Calculated properties

Crystal	Space group	Method	Computed VBM–CBM gap [eV]
Ti3Pb	Pm-3m, #221	v2-sregTM	0.00